First-principles data

## (11-21)-oriented hexagonal Pd2 Sr1 Zn3 surface [P6/mmm]
r²SCAN results
remark: on (11−21), S next to Sr, H to Pd
barrier to splitting adsorbed H2S in r2SCAN: 0.19 eV
transition-state energy for splitting H2S in r2SCAN: -0.374 eV

## (001)-oriented tetragonal As1 Pd5 Tl1 surface [P4/mmm]
r²SCAN results
remark: on the Pd side of (001), nearest to Pd
barrier to splitting adsorbed H2S in r2SCAN: 0.19 eV
energy of H2S's fragments side by side in r2SCAN: -1.40 eV
transition-state energy for splitting H2S in r2SCAN: -0.456 eV

## (0001)-oriented trigonal P4 Pd2 Sr3 Zn2 surface [P-3m1]
r²SCAN results
remark: on (0001), S next to Zn, H to P
barrier to splitting adsorbed H2S in r2SCAN: 0.33 eV
energy of H2S's fragments side by side in r2SCAN: -0.24 eV
transition-state energy for splitting H2S in r2SCAN: -0.062 eV

## (001)-oriented tetragonal Ca5 Pd2 Sb1 surface [I4/mcm]
r²SCAN results
remark: on the Sb side of (001), S next to Ca, H to Ca and Sb
barrier to splitting adsorbed H2S in r2SCAN: 0.16 eV
transition-state energy for splitting H2S in r2SCAN: -0.542 eV

## (001)-oriented orthorhombic B1 Pd3 surface [Pnma]
r²SCAN results
remark: on (001), next to Pd
barrier to splitting adsorbed H2S in r2SCAN: 0.12 eV
energy of H2S's fragments side by side in r2SCAN: -1.47 eV
transition-state energy for splitting H2S in r2SCAN: -0.64 eV

## (114)-oriented D023 Pd3In surface
r²SCAN results
remark: on (114), next to Pd
barrier to splitting adsorbed H2S in r2SCAN: 0.15 eV
energy of H2S's fragments side by side in r2SCAN: -1.24 eV
transition-state energy for splitting H2S in r2SCAN: -0.658 eV

## FePd4 [I4/m], (121) surface
r²SCAN results
remark: on (121), S next to Fe and Pd, H to Pd
barrier to splitting adsorbed H2S in r2SCAN: 0.20 eV
transition-state energy for splitting H2S in r2SCAN: -0.52 eV

## (110)-oriented orthorhombic Ba1 Pd2 Zn3 surface [Cmcm]
r²SCAN results
remark: on the Ba side of (110), S next to Ba, H to Pd
barrier to splitting adsorbed H2S in r2SCAN: 0.01 eV
energy of H2S's fragments side by side in r2SCAN: -2.16 eV
transition-state energy for splitting H2S in r2SCAN: -0.738 eV

## (101)-oriented orthorhombic Ni2 Si1 Ti1 surface [Pnma]
r²SCAN results
remark: on (101), S next to Ti, H to Ni and Ti
barrier to splitting adsorbed H2S in r2SCAN: 0.20 eV
transition-state energy for splitting H2S in r2SCAN: -0.862 eV